Formula; Space group; Case; Theory; Remark; Surface energy [J/m2]
FeCoNi3; I4mm; (110) surface, 6.9 Å film; DFT-LDA; doubtful: it includes the strain energy of another functional's geometry; 2.94